DFT results

## amorphous SiO2 with 4.1 OH per nm², reaction O-[C3H9Si]* + Mo(MeCp)(CO)2(NO) → O-Mo(CO)2(NO)* + [C3H9Si]MeCp (Mo(MeCp)(CO)2(NO) = dicarbonyl(methylcyclopentadienyl)(nitrosyl)molybdenum) at a full inhibitor layer of (dimethylamino)trimethylsilane (bound by SiMe3(NMe2) + H* → SiC3H9* + C2H7N; 2.8 per nm²), 1.45 nm² cell, gas at 10 Pa
transition-state theory on r2SCAN+rVV10 results
remark: not checked against measurements; from a constrained structure, not a true saddle; one patch of a glass that a learned potential made; the final products' energy is unknown; the slab has a lower form; with estimated vibrations
log10(r_net / s⁻¹) per site at 150 °C, competing reactions neglected: -44.6
log10(r_net / s⁻¹) per site at 250 °C, competing reactions neglected: -36.3
log10(r_net / s⁻¹) per site at 350 °C, competing reactions neglected: -30.6

## clean W(110) surface, reaction [C6H5O]* + HfCl4 → Cl* + [C6H5O]HfCl3* at a full inhibitor layer of phenol (bound by phenol → C6H5O* + ½ H2; 2.7 per nm²), in-plane cell area 1.48 nm², pressure of the gas 10 Pa
transition-state theory on optB88-vdW//r2SCAN+rVV10 results
remark: not checked against measurements; from a constrained structure, not a true saddle; the product can fall back, so it assumes a further step that takes 1 s; the top may be a constrained point on the way into the layer; with estimated vibrations
log10(r_net / s⁻¹) per site at 150 °C, competing reactions neglected: 2.2
log10(r_net / s⁻¹) per site at 250 °C, competing reactions neglected: -0.9
log10(r_net / s⁻¹) per site at 350 °C, competing reactions neglected: -3.0

## wurtzite CoO(0001) with 5.7 bridging OH per nm² (a model of native cobalt oxide), reaction [C2H5O]* + Hf(NMe2)4 → NMe2* + [C2H5O]Hf(NMe2)3 (Hf(NMe2)4 = tetrakis(dimethylamido)hafnium) at a full inhibitor layer of ethanol (bound by EtOH + OH* → C2H5O* + H2O; 5.7 per nm²), less one molecule per cell,, in-plane cell area 1.40 nm², pressure of the gas 10 Pa
transition-state theory on optB88-vdW//r2SCAN+rVV10 results
remark: not checked against measurements; from a constrained structure, not a true saddle; in the adsorbed product the ligand only bridges to the surface; other bonds change too; this method nearly closes the oxide's gap; with estimated vibrations
log10(r_net / s⁻¹) per site at 150 °C, competing reactions neglected: -10.3
log10(r_net / s⁻¹) per site at 250 °C, competing reactions neglected: -9.4
log10(r_net / s⁻¹) per site at 350 °C, competing reactions neglected: -8.7

## hydroxylated (-111) surface of monoclinic HfO₂ with terminal and bridging OH coverages of 2.3 and 2.3 nm⁻², respectively, reaction [C4H9S]* + HfCl4 → Cl* + [C4H9S]HfCl3 at a full inhibitor layer of butanethiol (bound by BuSH + OH* → C4H9S* + H2O; 3.8 per nm²), less one molecule per cell,, in-plane cell area 1.31 nm², pressure of the gas 10 Pa
transition-state theory on ωB97M-V//r2SCAN+rVV10 results
remark: not checked against measurements; no saddle was found; the adsorbed product is only the whole precursor, with a bridging ligand; the products lie above the transition state; with estimated vibrations
log10(r_net / s⁻¹) per site at 150 °C, competing reactions neglected: -12.7
log10(r_net / s⁻¹) per site at 250 °C, competing reactions neglected: -6.3
log10(r_net / s⁻¹) per site at 350 °C, competing reactions neglected: -1.9

## bare TiN(100), reaction C12H28NSi* → CH3* + C11H25NSi* at a full inhibitor layer of (dimethylamino)dimethyl(octyl)silane (bound by SiMe2(nOct)(NMe2) → SiC12H28N* + ½ H2; 1.1 per nm²), 1.78 nm² cell
transition-state theory on r2SCAN+rVV10 results
remark: this method missed its lab check on layers' densities and losses; a higher saddle may lie on the way; faster ways of decomposing weren't searched; the product can fall back, so it assumes a further step that takes 1 s; the products may lie far above their lowest places; the saddle may be that of another motion; with estimated vibrations
log10(r_net / s⁻¹) per site at 150 °C, competing reactions neglected: -21.8
log10(r_net / s⁻¹) per site at 250 °C, competing reactions neglected: -17.7
log10(r_net / s⁻¹) per site at 350 °C, competing reactions neglected: -14.9
log10(r_net / s⁻¹) per site at 450 °C, competing reactions neglected: -12.9

## amorphous MoO3 with 4.1 OH per nm² (a model of molybdenum's native oxide), reaction O-H* + Ru(cymene)(chd) → O-Ru(cymene)(chd·H)* (Ru(cymene)(chd) = (1,3-cyclohexadiene)(p-cymene)ruthenium), 1.46 nm² cell, gas at 10 Pa
transition-state theory on r2SCAN+rVV10 results
remark: this method missed its lab check on sticking probabilities; a lower path may exist; an upper limit; from a constrained structure, not a true saddle; one patch of a glass that a learned potential made; the product can fall back, so it assumes a further step that takes 1 s; with estimated vibrations
log10(r_net / s⁻¹) per site at 150 °C, competing reactions neglected: -8.9
log10(r_net / s⁻¹) per site at 250 °C, competing reactions neglected: -7.3
log10(r_net / s⁻¹) per site at 350 °C, competing reactions neglected: -6.6
log10(r_net / s⁻¹) per site at 450 °C, competing reactions neglected: -7.6

## clean Cu(111) surface, reaction Ta(NtBu)(NMe2)3 → C10H26N4Ta* + H* (by C-H scission; Ta(NtBu)(NMe2)3 = (tert-butylimido)tris(dimethylamido)tantalum) at a full inhibitor layer of butanethiol (bound by BuSH → C4H9S* + ½ H2; 6.1 per nm²), less one molecule per cell,, in-plane cell area 1.48 nm², pressure of the gas 10 Pa
transition-state theory on rev-vdW-DF2//r2SCAN+rVV10 results
remark: not checked against measurements; a product has no bond to the surface, and might desorb; a surface atom is drawn up, over an unknown barrier; an unconfirmed saddle; assumes that the H is carried off; its electronic state is in doubt; with estimated vibrations
log10(r_net / s⁻¹) per site at 150 °C, competing reactions neglected: -31.0
log10(r_net / s⁻¹) per site at 250 °C, competing reactions neglected: -26.0
log10(r_net / s⁻¹) per site at 350 °C, competing reactions neglected: -22.6

## clean Mo(110) surface, reaction MoCl5 → MoCl4* + Cl* at a full inhibitor layer of phenylphosphonic acid (bound by PhPO3H2 → PC6H6O3* + ½ H2; 2.0 per nm²), less one molecule per cell,, in-plane cell area 1.54 nm², pressure of the gas 10 Pa
transition-state theory on r2SCAN+rVV10 results
remark: not checked against measurements; the product can fall back, so it assumes a further step that takes 1 s; with estimated vibrations
log10(r_net / s⁻¹) per site at 250 °C, competing reactions neglected: -0.8
log10(r_net / s⁻¹) per site at 400 °C, competing reactions neglected: -0.6
log10(r_net / s⁻¹) per site at 550 °C, competing reactions neglected: -0.5

## clean Ru(0001) surface, reaction Ru(acac)3 → C15H20O6Ru* + H* (by C-H scission; Ru(acac)3 = tris(acetylacetonato)ruthenium) at a full inhibitor layer of butanethiol (bound by BuSH → C4H9S* + ½ H2; 5.7 per nm²), in-plane cell area 1.57 nm², pressure of the gas 10 Pa
transition-state theory on r2SCAN+rVV10 results
remark: not checked against measurements; a surface atom is drawn up, over an unknown barrier; from a constrained structure, not a true saddle; the final products' energy is unknown; with estimated vibrations
log10(r_net / s⁻¹) per site at 150 °C, competing reactions neglected: -47.0
log10(r_net / s⁻¹) per site at 250 °C, competing reactions neglected: -39.3
log10(r_net / s⁻¹) per site at 350 °C, competing reactions neglected: -34.0

## a-Si₃N₄ with 4.3 NH₂/nm² and 4.3 NH/nm², reaction C4H11O3Si* + H2O → Si(nBu)(OH)3 + OH* at a full inhibitor layer of butyltrihydroxysilane (bound by Si(nBu)(OH)3 + NH2* → SiC4H11O3* + NH3; 3.4 per nm²), in-plane cell area 1.16 nm², pressure of the gas 10 Pa
transition-state theory on rev-vdW-DF2//r2SCAN+rVV10 results
remark: r2SCAN+rVV10 missed its lab check on layers' densities and losses; its edge-sharing tetrahedra may be unusually reactive; one patch of a glass that a learned potential made; the slab has a lower form
log10(r_net / s⁻¹) per site at 150 °C, competing reactions neglected: -15.4
log10(r_net / s⁻¹) per site at 250 °C, competing reactions neglected: -12.5
log10(r_net / s⁻¹) per site at 350 °C, competing reactions neglected: -10.5
log10(r_net / s⁻¹) per site at 450 °C, competing reactions neglected: -9.1

## clean Pt(111) surface, reaction MoCl5 → MoCl4* + Cl* at a full inhibitor layer of butanal (bound by butanal → C4H7O* + ½ H2; 5.4 per nm²), in-plane cell area 1.67 nm², pressure of the gas 10 Pa
transition-state theory on rev-vdW-DF2//r2SCAN+rVV10 results
remark: not checked against measurements; a product has no bond to the surface, and might desorb; the adsorbed precursor is ionized, so this holds only at about one per cell; the inhibitors move aside, over an unknown barrier; the product can fall back, so it assumes a further step that takes 1 s; the reference layer relaxed to a lower form; with estimated vibrations
log10(r_net / s⁻¹) per site at 250 °C, competing reactions neglected: -14.5
log10(r_net / s⁻¹) per site at 400 °C, competing reactions neglected: -14.4
log10(r_net / s⁻¹) per site at 550 °C, competing reactions neglected: -14.2

## amorphous Al2O3 with 7.2 OH per nm², reaction O-H* + ZnEt2 → O-ZnEt* + C2H6 (ZnEt2 = diethylzinc) at a full inhibitor layer of (dimethylamino)trimethylsilane (bound by SiMe3(NMe2) + H* → SiC3H9* + C2H7N; 2.7 per nm²), less one molecule per cell,, 1.11 nm² cell, gas at 10 Pa
transition-state theory on optB88-vdW//r2SCAN+rVV10 results
remark: not checked against measurements; one patch of a glass that a learned potential made; the slab has a lower form; with estimated vibrations
log10(r_net / s⁻¹) per site at 150 °C, competing reactions neglected: 4.4
log10(r_net / s⁻¹) per site at 250 °C, competing reactions neglected: 4.3
log10(r_net / s⁻¹) per site at 350 °C, competing reactions neglected: 4.3

## distorted cubic TaN(100), bare, reaction [C4H9O3P]H* + HfCl4 → [C4H9O3P]HfCl3* + HCl at a full inhibitor layer of butylphosphonic acid (bound by BuPO3H2 → PC4H10O3* + ½ H2; 5.2 per nm²), in-plane cell area 1.54 nm², pressure of the gas 10 Pa
transition-state theory on r2SCAN+rVV10 results
remark: not checked against measurements; a higher saddle may lie on the way; from a constrained structure, not a true saddle; the ideal slab's distortion is peculiar to this cell; the separated products may be too high; with estimated vibrations
log10(r_net / s⁻¹) per site at 150 °C, competing reactions neglected: -25.4
log10(r_net / s⁻¹) per site at 250 °C, competing reactions neglected: -20.8
log10(r_net / s⁻¹) per site at 350 °C, competing reactions neglected: -17.6

## Si0.5Ge0.5(100)-(2×1), with one H on each dimer atom, reaction Si-H* + Hf(NEtMe)4 → Si-Hf(NEtMe)3* + HNEtMe (Hf(NEtMe)4 = tetrakis(ethylmethylamido)hafnium), 1.22 nm² cell, gas at 10 Pa
transition-state theory on HSE06-D3(BJ)//r2SCAN+rVV10 results
remark: r2SCAN+rVV10 missed its lab check on sticking probabilities; crowded by its periodic images; one random arrangement of the alloy; with estimated vibrations
log10(r_net / s⁻¹) per site at 150 °C, competing reactions neglected: 1.0
log10(r_net / s⁻¹) per site at 250 °C, competing reactions neglected: 0.2
log10(r_net / s⁻¹) per site at 350 °C, competing reactions neglected: -0.4
log10(r_net / s⁻¹) per site at 450 °C, competing reactions neglected: -0.8

## clean Co(0001) surface, reaction C5H7O2* + H2 → Hacac + H* at a full inhibitor layer of acetylacetone (enol) (bound by Hacac → C5H7O2* + ½ H2; 2.7 per nm²), in-plane cell area 1.47 nm², pressure of the gas 10 Pa
transition-state theory on rev-vdW-DF2//r2SCAN+rVV10 results
remark: r2SCAN+rVV10 missed its lab check on layers' densities and losses; the loss may only thin the layer
log10(r_net / s⁻¹) per site at 150 °C, competing reactions neglected: -9.4
log10(r_net / s⁻¹) per site at 250 °C, competing reactions neglected: -7.0
log10(r_net / s⁻¹) per site at 350 °C, competing reactions neglected: -5.5
log10(r_net / s⁻¹) per site at 450 °C, competing reactions neglected: -4.3

## bare TiC(100) slab, reaction Ru(tmm)(CO)3 → Ru(tmm)(CO)2* + CO* (Ru(tmm)(CO)3 = tricarbonyl(trimethylenemethane)ruthenium) at a full inhibitor layer of butanethiol (bound by BuSH → C4H9S* + H*; 2.5 per nm²), less one molecule per cell,, in-plane cell area 1.21 nm², pressure of the gas 10 Pa
transition-state theory on optB88-vdW//r2SCAN+rVV10 results
remark: not checked against measurements; the product can fall back, so it assumes a further step that takes 1 s; with estimated vibrations
log10(r_net / s⁻¹) per site at 150 °C, competing reactions neglected: -11.7
log10(r_net / s⁻¹) per site at 250 °C, competing reactions neglected: -11.1
log10(r_net / s⁻¹) per site at 350 °C, competing reactions neglected: -11.7

## Si(100)-(2×1), with one H on each dimer atom, carrying the product of Si-H* + Ru(tmm)(CO)3 → Si-Ru(CO)3(tmm·H)*, reaction Ru(CO)3(tmm·H)* + H2 → RuH(CO)3* + tmm·H2, in-plane cell area 1.18 nm², pressure of the gas 10 Pa
transition-state theory on r2SCAN+rVV10 results
remark: not checked against measurements; the precursor's own reaction is doubtful
log10(r_net / s⁻¹) per site at 150 °C, competing reactions neglected: -11.0
log10(r_net / s⁻¹) per site at 250 °C, competing reactions neglected: -8.2
log10(r_net / s⁻¹) per site at 350 °C, competing reactions neglected: -6.3
log10(r_net / s⁻¹) per site at 450 °C, competing reactions neglected: -5.0

## hydroxylated monoclinic ZrO2(-111), with 4.5 bridging OH per nm², carrying the product of O-H* + MoO2(acac)2 → O-MoO2(acac)* + Hacac, reaction MoO2(acac)* + H2 → (MoO2(acac)·H2)* (with its H-H bond parted), in-plane cell area 1.33 nm², pressure of the gas 10 Pa
transition-state theory on optB88-vdW//r2SCAN+rVV10 results
remark: not checked against measurements; a lower path may exist; its electronic state is in doubt; the product can fall back, so it assumes a further step that takes 1 s; with estimated vibrations
log10(r_net / s⁻¹) per site at 150 °C, competing reactions neglected: -19.0
log10(r_net / s⁻¹) per site at 250 °C, competing reactions neglected: -15.0
log10(r_net / s⁻¹) per site at 350 °C, competing reactions neglected: -14.1
log10(r_net / s⁻¹) per site at 450 °C, competing reactions neglected: -13.7